First-principles data

Task: estimate the PBEsol result for zinc silicon phosphide (ZnSiP2) (space group Fdd2, No. 43).
Answer: mean electron mass 0.34 electron masses
Experimentally, ZnSiP2 (I-42d) has an electron mass of 0.4 m_e (single crystal).

Task: estimate the MS1 result for Y2CI2 (space group P-3m1, No. 164).
Answer: mean electron mass 0.47 electron masses

Task: estimate the PBEsol result for Be2Zn2STe3 (space group Pmm2, No. 25).
Answer: mean electron mass 0.31 electron masses

Q: What does rVV10 give for MnC2O6 (space group R-3) (remark: doubtful)?
A: The mean electron mass is 1.63 electron masses.

Task: estimate the r2SCAN result for Ba5Se3STe (space group Cm, No. 8) (remark: doubtful).
Answer: mean electron mass 0.42 electron masses

Q: What does PBEsol give for Li4SnPbS4Se2 (space group Cm, No. 8)?
A: The mean electron mass is 0.67 electron masses.

Task: estimate the LAK result for Sb2SeTe2 (space group P-1, No. 2).
Answer: mean electron mass 0.13 electron masses

Q: What does PBEsol give for GaB4As4Sb (space group I-4, No. 82)?
A: The mean electron mass is 0.30 electron masses.

Task: estimate the BLYP result for Li3PTe2Se2 (space group Pc, No. 7).
Answer: mean electron mass 0.79 electron masses

Task: estimate the GLLB-SC result for Ga5BN6 (space group P-62m, No. 189).
Answer: mean electron mass 0.27 electron masses

Task: estimate the HSE06 result for MgAl2SnO6 (space group R3, No. 146).
Answer: mean electron mass 0.39 electron masses

Q: What does LDA give for AgZn2AlS4 (space group I-42m, No. 121)?
A: The mean electron mass is 0.18 electron masses.

Task: estimate the r2SCAN result for SrSiAs2O8 (space group C2/m, No. 12).
Answer: mean electron mass 0.47 electron masses

Task: estimate the r2SCAN result for RbHgBr3 (space group C2/m, No. 12).
Answer: mean electron mass 0.44 electron masses

Q: What does PBEsol give for Ba4SrCaO6 (space group C2/m)?
A: The mean electron mass is 0.50 electron masses.

Q: What does rVV10 give for sodium hexachlorozirconate (Na2ZrCl6) (space group R-3, No. 148) (remark: doubtful)?
A: The mean electron mass is 3.32 electron masses.